First-principles data

According to DD-PBE0 + transition-state theory with r²SCAN prefactors, O-vacancy defect in an a-In-Sn-O film composition of In:Sn = 5:1 (atomic) (averaged over sites) (remark: a learned potential made the glass; not checked against measurements) has a log₁₀ Γ_v (Γ_v in s⁻¹), minimum-barrier vacancy hop, charge +2, T = 100 °C of 3.3, a log₁₀ Γ_v (Γ_v in s⁻¹), minimum-barrier vacancy hop, charge +2, T = 250 °C of 6.0 and a log₁₀ Γ_v (Γ_v in s⁻¹), minimum-barrier vacancy hop, charge +2, T = 400 °C of 7.5.
According to HISS + transition-state theory with r²SCAN prefactors, F_i in a-In-Ga-O (In:Ga = 2:1) (averaged over sites) (remark: a learned potential made the glass; not checked against measurements; a lower hop is often missed; one hop doesn't show how mobile it is; leaves out hops that are too fast for the theory, which lowers the mean) has a log10 of the F jump frequency per second via the lowest-barrier path, q = -1, at 100 °C of -2.1, a log10 of the F jump frequency per second via the lowest-barrier path, q = -1, at 250 °C of 2.2 and a log10 of the F jump frequency per second via the lowest-barrier path, q = -1, at 400 °C of 4.5.
At the HSE06 + transition-state theory with r²SCAN prefactors level, interstitial H in amorphous In-Al oxide (In:Al = 2:1) (mean over sites) (remark: a learned potential made the glass; not checked against measurements) shows a base-10 logarithm of the transition-state-theory rate (per second) of the lowest-barrier proton migration step to another O, q = +1, 100 °C of 4.2, a base-10 logarithm of the transition-state-theory rate (per second) of the lowest-barrier proton migration step to another O, q = +1, 250 °C of 6.6 and a base-10 logarithm of the transition-state-theory rate (per second) of the lowest-barrier proton migration step to another O, q = +1, 400 °C of 7.9.
At the DD-PBE0 + transition-state theory with r²SCAN prefactors level, H interstitial in amorphous In-Ga-Sn-O (In:Ga:Sn = 1:1:1) (averaged over sites) (remark: a learned potential made the glass; not checked against measurements; in r2SCAN it would probably ionise first at some sites; a larger cell would probably lower r2SCAN's barrier at some sites) shows a common logarithm of the jump frequency in s⁻¹, lowest-barrier step from H on a metal to a hydroxyl group, charge -1, 100 °C of 0.5, a common logarithm of the jump frequency in s⁻¹, lowest-barrier step from H on a metal to a hydroxyl group, charge -1, 250 °C of 4.3 and a common logarithm of the jump frequency in s⁻¹, lowest-barrier step from H on a metal to a hydroxyl group, charge -1, 400 °C of 6.4.
According to HSE06 (relaxed in HSE06) + transition-state theory with r²SCAN prefactors, an O vacancy capturing one H in amorphous In-Ga-O (In:Ga = 1:1) (averaged over sites) (remark: a learned potential made the glass; not checked against measurements; in r2SCAN it would probably ionise first at some sites; leaves out hops that are too fast for the theory, which lowers the mean) has a log10 hopping rate [s⁻¹], easiest (lowest-E_a) H hop among metals, charge +1, 400 °C of 1.5.
At the HSE06 + transition-state theory with r²SCAN prefactors level, an O vacancy holding one H in amorphous In-Sn-Zn oxide (In:Sn:Zn = 4:1:1) (mean over sites) (remark: a learned potential made the glass; not checked against measurements; in r2SCAN it would probably ionise first at some sites) shows a log10 hopping rate [s⁻¹], easiest (lowest-E_a) H hop among metals, charge +1, 100 °C of -6.9, a log10 hopping rate [s⁻¹], easiest (lowest-E_a) H hop among metals, charge +1, 250 °C of -1.1 and a log10 hopping rate [s⁻¹], easiest (lowest-E_a) H hop among metals, charge +1, 400 °C of 2.0.
At the DD-PBE0 + transition-state theory with r²SCAN prefactors level, an interstitial O2 in amorphous InGaZnO_x (In:Ga:Zn = 4:1:1) (sites beside voids, averaged) (remark: a learned potential made the glass; not checked against measurements; it may sooner change its charge at most sites; a lower hop is often missed; one hop doesn't show how mobile it is) shows a log10 rate of the lowest-barrier O2 diffusion hop, in s⁻¹, charge state 0, T = 100 °C of -11.5, a log10 rate of the lowest-barrier O2 diffusion hop, in s⁻¹, charge state 0, T = 250 °C of -4.7 and a log10 rate of the lowest-barrier O2 diffusion hop, in s⁻¹, charge state 0, T = 400 °C of -1.0.
At the HSE06 + transition-state theory with r²SCAN prefactors level, an interstitial O2 in amorphous InGaZnO_x (In:Ga:Zn = 2:1:2) (sites beside voids, averaged) (remark: a learned potential made the glass; not checked against measurements; it may sooner change its charge at most sites; a lower hop is often missed; one hop doesn't show how mobile it is) shows a log10 rate of the lowest-barrier O2 diffusion hop, in s⁻¹, charge state 0, T = 100 °C of -6.3, a log10 rate of the lowest-barrier O2 diffusion hop, in s⁻¹, charge state 0, T = 250 °C of -1.1 and a log10 rate of the lowest-barrier O2 diffusion hop, in s⁻¹, charge state 0, T = 400 °C of 1.8.
According to r²SCAN + transition-state theory, interstitial H in amorphous In-Ga-Zn oxide (In:Ga:Zn = 1:1:4) (mean over sites) (remark: a learned potential made the glass; not checked against measurements) has a base-10 logarithm of the transition-state-theory rate (per second) of the lowest-barrier proton migration step to another O, q = +1, 100 °C of 5.8 and a base-10 logarithm of the transition-state-theory rate (per second) of the lowest-barrier proton migration step to another O, q = +1, 250 °C of 7.8.
According to HSE06 (relaxed in HSE06) + transition-state theory with r²SCAN prefactors, an O vacancy in amorphous In-Ga-Sn-Zn oxide (In:Ga:Sn:Zn = 2:1:1:2) (averaged over sites) (remark: a learned potential made the glass; not checked against measurements; leaves out hops that are too fast for the theory, which lowers the mean) has a log₁₀ Γ_v (Γ_v in s⁻¹), minimum-barrier vacancy hop, charge +2, T = 100 °C of 4.5, a log₁₀ Γ_v (Γ_v in s⁻¹), minimum-barrier vacancy hop, charge +2, T = 250 °C of 6.8 and a log₁₀ Γ_v (Γ_v in s⁻¹), minimum-barrier vacancy hop, charge +2, T = 400 °C of 8.1.
According to r²SCAN + transition-state theory, F on O's site in amorphous In-Ga-Zn oxide (In:Ga:Zn = 5:1:3) (mean over sites) (remark: a learned potential made the glass; not checked against measurements; a lower hop is often missed; one hop doesn't show how mobile it is) has a log10 of the F jump frequency per second via the lowest-barrier path, q = +1, at 100 °C of -5.7, a log10 of the F jump frequency per second via the lowest-barrier path, q = +1, at 250 °C of -0.3 and a log10 of the F jump frequency per second via the lowest-barrier path, q = +1, at 400 °C of 2.7.
According to HISS + transition-state theory with r²SCAN prefactors, O interstitial in amorphous In-Ga-Zn-O (In:Ga:Zn = 2:1:1) (averaged over sites) (remark: a learned potential made the glass; not checked against measurements; it may sooner change its charge at most sites; a lower hop is often missed) has a log10 of the lowest-barrier hop rate per second, charge 0, O-O bond passing to another pair of O, at 100 °C of -9.8, a log10 of the lowest-barrier hop rate per second, charge 0, O-O bond passing to another pair of O, at 250 °C of -3.3 and a log10 of the lowest-barrier hop rate per second, charge 0, O-O bond passing to another pair of O, at 400 °C of 0.4.
At the r²SCAN + transition-state theory level, H_i in a-In-Y-O (In:Y = 5:1) (averaged over sites) (remark: a learned potential made the glass; not checked against measurements; leaves out hops that are too fast for the theory, which lowers the mean) shows a base-10 logarithm of the transition-state-theory rate (per second) of the lowest-barrier proton migration step to another O, q = +1, 400 °C of 8.2.
According to HISS + transition-state theory with r²SCAN prefactors, an O vacancy holding two H in amorphous In-Ga oxide (In:Ga = 1:2) (averaged over sites) (remark: a learned potential made the glass; not checked against measurements; only 4 of 8 sites gave a value; a larger cell would probably lower r2SCAN's barrier at some sites) has a log10 of the lowest-barrier reaction rate (per second) from two H on metals to H2 at 100 °C in charge state 0 of -10.6, a log10 of the lowest-barrier reaction rate (per second) from two H on metals to H2 at 250 °C in charge state 0 of -3.7 and a log10 of the lowest-barrier reaction rate (per second) from two H on metals to H2 at 400 °C in charge state 0 of 0.2.
According to HSE06 (relaxed in HSE06) + transition-state theory with r²SCAN prefactors, O-vacancy defect in an a-Sn-Zn-O film composition of Sn:Zn = 1:1 (atomic) (averaged over sites) (remark: a learned potential made the glass; not checked against measurements) has a log₁₀ Γ_v (Γ_v in s⁻¹), minimum-barrier vacancy hop, charge +2, T = 100 °C of 5.8, a log₁₀ Γ_v (Γ_v in s⁻¹), minimum-barrier vacancy hop, charge +2, T = 250 °C of 7.8 and a log₁₀ Γ_v (Γ_v in s⁻¹), minimum-barrier vacancy hop, charge +2, T = 400 °C of 9.0.
According to DD-PBE0 + transition-state theory with r²SCAN prefactors, low-density amorphous InGaZnO4 (mass density 5.24 g/cm³) containing an O_i defect (averaged over sites) (remark: a learned potential made the glass; not checked against measurements; it may sooner change its charge at most sites; a lower hop is often missed) has a log10 of the lowest-barrier hop rate per second, charge 0, O-O bond passing to another pair of O, at 100 °C of -8.1, a log10 of the lowest-barrier hop rate per second, charge 0, O-O bond passing to another pair of O, at 250 °C of -2.0 and a log10 of the lowest-barrier hop rate per second, charge 0, O-O bond passing to another pair of O, at 400 °C of 1.4.